Simulation summary

crystal; symmetry; theory; remark; ΔH_mix relative to NbCo2 (Fd-3m) and WCo2 (Fd-3m) [meV per atom]
NbWCo4; F-43m, no. 216; r2SCAN; doubtful: the cell and its end members may not have kept one structure; -44.85
Nb7WCo16; P-43m; PBEsol; doubtful: the cell and its end members may not have kept one structure; 3.648